Si substituting for Hf near the a-HfO₂/a-In₃GaZn₂O₈ interface, 6.2 Å into the amorphous HfO2 from interface 1, at a site bonded to 6 O, Fermi level at the VBM of amorphous In3GaZn2O8, against Si and hcp Hf
functional: r2SCAN meta-GGA
remark: one site in one model; not checked against measurements
formation energy of the defect with charge q = 0: 3.08 eV

amorphous Ru65Ta35, melt-quenched
functional: LDA on PBEsol geometries
remark: a learned potential made the glass
Fermi-level density of states: 0.83 states/(eV atom)

protonolysis reaction Ga(CH₃)₂Cl(g) + HCl(g) → Ga(CH₃)Cl₂(g) + CH₄(g)
functional: ωB97M-V//ωB97X-D3(BJ)
quantum tunnelling correction factor at 100 °C from the Eckart model for the highest transition state: 2.1
quantum tunnelling correction factor at 200 °C from the Eckart model for the highest transition state: 1.6
quantum tunnelling correction factor at 300 °C from the Eckart model for the highest transition state: 1.4
quantum tunnelling correction factor at 400 °C from the Eckart model for the highest transition state: 1.2

excess carbon atom in a-Ir₄₅Ta₅₅, ensemble average over cells, no zero-point contribution
functional: RPBE on rescaled r2SCAN geometries
remark: not checked against measurements; for H in metallic glasses such barriers are mostly above the measured ones; a learned potential made the glass
permeation activation energy per atom relative to diamond: 1.26 eV
diffusion activation energy: 2.62 eV

InGaZnO₄ (amorphous, quench rate = 3 K/ps), Ga atom (bonded to 5 O at 1.87 to 2.14 Å), defect-free, melt-quenched sample 6
functional: r2SCAN with semicore states
remark: such values missed their lab check; a learned potential made the glass
nuclear quadrupole coupling constant C_Q of ⁷¹Ga: -19.0 MHz

TiN in #225, B randomly substituted for N, concentration 6% on the nitrogen sublattice, 2.9 per 100 sites overall
functional: GGA-PBEsol
typical B–B nearest-neighbor distance: 4.50 Å
typical nearest-neighbor distance from B to N: 2.99 Å
typical nearest-neighbor distance from B to Ti: 2.13 Å
typical N–N nearest-neighbor distance: 2.97 Å
typical nearest-neighbor distance from N to Ti: 2.10 Å
typical Ti–Ti nearest-neighbor distance: 2.97 Å

amorphous Ti36Al54N10, melt-quenched, atoms at rest
functional: r2SCAN + Kubo-Greenwood on PBEsol geometries
remark: this method missed its lab check on glasses; a learned potential made the glass
residual electrical resistivity: 184 micro-ohm cm

bare Ge(100), with buckled dimers (p(2×2)), Al atom (in AlCl2; bonded to 2 Cl, and to 2 Ge of the surface) of the adsorbed product of the step AlCl3 → AlCl2* + Cl*, coverage 0.78 per nm²
functional: r2SCAN on r2SCAN+rVV10 geometries
remark: the product may have lower forms
Bader charge on Al in the ground state: 2.15 e
Q_Bader of Al (final state, incl. core-hole charge): 1.50 e
increase in the adsorbate's Bader electron population with the core hole (an overestimate of the charge transfer): 1.27